Calculated properties

According to HISS, a (10-10) slab of Y₃PdIn₂Al₃ [P-62m] (6.2-Å-thick slab) has a computed band gap of 0.00 eV.
At the HSE06 hybrid DFT level, the (11-20) surface of YAgS2 [P3m1] (4.0 Å film) shows an electron affinity of 2.96 eV.
According to SevenNet-0+D3(BJ) (machine-learned potential), a neutral P vacancy (next to 3 Al and 1 Ga) in GaAl₂P₃ [P6₃mc] (36-atom supercell, elemental reference states) has a formation energy of 3.35 eV.
At the HSE06 hybrid DFT level, a neutral Mo vacancy (site 1 of 3) in TiMo₃Se₅Te₃ [P1] (24-atom supercell) shows a density of states within about 0.4 eV of the Fermi level of 0.465 states/eV per atom.
At the GGA-PBEsol level, VFe₈ [I4/mmm] (remark: doubtful) shows a formation energy of -0.07 eV/atom.
According to HSE06 hybrid DFT, CaPb₄Te₂Se₃ [Cm] has an energy of mixing from CaPb4Te5 and CaPb4Se5 in the I4/m structure of 21.72 meV/atom.
According to rVV10, Sb substituting for Se (next to 1 Mo and 2 Ti) in TiMo3Se3Te5 [P1] (1 in 6) (remark: doubtful: it relaxed to a cell whose proportions differ from the given one's by over 8%) has a density of states within about 0.4 eV of the Fermi level of 0.556 states/eV per atom.
According to GGA-PBEsol, a (100) slab of TbIr₂B₂ [Fddd] (8.7-Å-thick slab) has a density of states within about 0.2 eV of the Fermi level of 1.665 states/eV per atom, a spin polarisation near the Fermi level of -86.50 % and a largest spin moment on one atom of 5.834 μB.